[rev-vdW-DF2] PH(a) → H(a) + P(a) dissociation step on the Al/Ru-terminated RuAl(110) facet: breaking P-H bond distance at the TS = 2.03 angstrom, TS imaginary mode frequency with a frozen slab (absolute value) = 828 cm^-1, total net Bader charge of the adsorbed species in the TS geometry = -0.72 e, zero-point energy correction to the forward activation energy = -0.07 eV